Computed values

amorphous SiO2 with 4.1 OH per nm² plus the O-MoO2Br* groups left by O-H* + MoO2Br2 → O-MoO2Br* + HBr, H2 adsorbed, 1.45 nm² supercell / transition-state theory on rev-vdW-DF2//r²SCAN+rVV10 (remark: not checked against measurements; one patch of a glass that a learned potential made; the slab has a lower form) / Arrhenius activation energy for molecular desorption (250 °C): 0.06 eV / lg(k_des/s⁻¹), molecular desorption, T = 150 °C: 12.3 / lg(k_des/s⁻¹), molecular desorption, T = 250 °C: 12.5 / lg(k_des/s⁻¹), molecular desorption, T = 350 °C: 12.6 / lg(k_des/s⁻¹), molecular desorption, T = 450 °C: 12.6
amorphous Al2O3 with 7.2 OH per nm², bis(ethylcyclopentadienyl)ruthenium adsorbed on a full inhibitor layer of (dimethylamino)trimethylsilane (bound by SiMe3(NMe2) + H* → SiC3H9* + C2H7N; 2.7 per nm²), 1.11 nm² cell / transition-state theory on HSE06-D3(BJ)//r²SCAN+rVV10 (remark: not checked against measurements; one patch of a glass that a learned potential made; the slab has a lower form; with estimated vibrations) / Arrhenius activation energy for molecular desorption (250 °C): 0.74 eV / lg(k_des/s⁻¹), molecular desorption, T = 150 °C: 9.4 / lg(k_des/s⁻¹), molecular desorption, T = 250 °C: 11.1 / lg(k_des/s⁻¹), molecular desorption, T = 350 °C: 12.2
OH-terminated amorphous TiO2 (4.1 OH nm⁻²), HfCl4 adsorbed on a full inhibitor layer of acetylacetone (enol) (bound by Hacac + OH* → C5H7O2* + H2O; 2.0 per nm²), 1.46 nm² supercell / transition-state theory on ωB97M-V//r²SCAN+rVV10 (remark: not checked against measurements; one patch of a glass that a learned potential made; with estimated vibrations) / Arrhenius activation energy for molecular desorption (250 °C): 2.08 eV / lg(k_des/s⁻¹), molecular desorption, T = 150 °C: -6.4 / lg(k_des/s⁻¹), molecular desorption, T = 250 °C: -1.6 / lg(k_des/s⁻¹), molecular desorption, T = 350 °C: 1.6
pristine Ru(0001), HfCl4 adsorbed on a full inhibitor layer of acetic acid (bound by AcOH → C2H3O2* + ½ H2; 7.6 per nm²), less one molecule per cell,, 1.57 nm² supercell / transition-state theory on rev-vdW-DF2//r²SCAN+rVV10 (remark: not checked against measurements; the inhibitors move aside, over an unknown barrier; with estimated vibrations) / Arrhenius activation energy for molecular desorption (250 °C): 0.76 eV / lg(k_des/s⁻¹), molecular desorption, T = 150 °C: 8.6 / lg(k_des/s⁻¹), molecular desorption, T = 250 °C: 10.3 / lg(k_des/s⁻¹), molecular desorption, T = 350 °C: 11.5
a-Si3N4 with an areal density of 4.3 per nm² for NH2 and 4.3 per nm² for NH, tricarbonyl(trimethylenemethane)ruthenium adsorbed on a full inhibitor layer of 1,2,4-triazole (bound by triazole + NH2* → C2H2N3* + NH3; 3.4 per nm²), less one molecule per cell,, 1.16 nm² supercell / transition-state theory on optB88-vdW//r²SCAN+rVV10 (remark: not checked against measurements; one patch of a glass that a learned potential made; the slab has a lower form; with estimated vibrations) / Arrhenius activation energy for molecular desorption (250 °C): 0.85 eV / lg(k_des/s⁻¹), molecular desorption, T = 150 °C: 7.4 / lg(k_des/s⁻¹), molecular desorption, T = 250 °C: 9.4 / lg(k_des/s⁻¹), molecular desorption, T = 350 °C: 10.7
bare Mo(110), trimethylindium adsorbed on a full inhibitor layer of aniline (bound by aniline → C6H6N* + ½ H2; 2.6 per nm²), 1.54 nm² cell / transition-state theory on r²SCAN+rVV10 (remark: not checked against measurements; with estimated vibrations) / Arrhenius activation energy for molecular desorption (250 °C): 0.70 eV / log10 of the attempt frequency for molecular desorption in s⁻¹ at 250 °C: 16.3 / lg(k_des/s⁻¹), molecular desorption, T = 150 °C: 8.0 / lg(k_des/s⁻¹), molecular desorption, T = 250 °C: 9.6 / lg(k_des/s⁻¹), molecular desorption, T = 350 °C: 10.7
pristine W(110), tetrakis(dimethylamido)molybdenum adsorbed on a full inhibitor layer of butanethiol (bound by BuSH → C4H9* + S* + ½ H2; 2.7 per nm²), 1.48 nm² supercell / transition-state theory on r²SCAN+rVV10 (remark: not checked against measurements; with estimated vibrations) / Arrhenius activation energy for molecular desorption (250 °C): 0.86 eV / log10 of the attempt frequency for molecular desorption in s⁻¹ at 250 °C: 18.6 / lg(k_des/s⁻¹), molecular desorption, T = 150 °C: 8.4 / lg(k_des/s⁻¹), molecular desorption, T = 250 °C: 10.4 / lg(k_des/s⁻¹), molecular desorption, T = 350 °C: 11.7
pristine Cu(111), RuO4 adsorbed on a full inhibitor layer of pivalic acid (bound by tBuCOOH → C5H9O2* + ½ H2; 3.4 per nm²), 1.48 nm² supercell / transition-state theory on r²SCAN+rVV10 (remark: not checked against measurements; the inhibitors move aside, over an unknown barrier; with estimated vibrations) / Arrhenius activation energy for molecular desorption (250 °C): 3.63 eV / log10 of the attempt frequency for molecular desorption in s⁻¹ at 250 °C: 17.0 / lg(k_des/s⁻¹), molecular desorption, T = 150 °C: -26.2 / lg(k_des/s⁻¹), molecular desorption, T = 250 °C: -17.9 / lg(k_des/s⁻¹), molecular desorption, T = 350 °C: -12.3